Computed values

Calculations on the (010) surface of VW2Si6 [C2/m] (9.0 Å film) with GGA-PBEsol yield a DOS near EF (about ±0.2 eV) of 0.646 states/eV per atom. Calculations on C54-titanium disilicide with GGA-PBE yield a DOS near EF (about ±0.2 eV) of 0.365 states/eV per atom.